formula; symmetry; theory; average volume per atom [Å3/atom]
InScTe2; R-3m; r²SCAN+rVV10; 30.1
SnSc8Sb5; I-4; r²SCAN+rVV10; 23.4
W23OsN48; C222; r²SCAN; 20.7
chalcopyrite SnMgAs2; -; vdW-DF3-opt2; 27.9